Calculated properties

When ordered In$_{0.8}$Ga$_{0.2}$P in No. 44 is calculated with r2SCAN, the hole effective mass (harmonic mean over directions) is 0.196 m0.
When Ga$_2$InYO$_6$ in No. 164 is calculated with PBEsol, the hole effective mass (harmonic mean over directions) is 1.957 m0.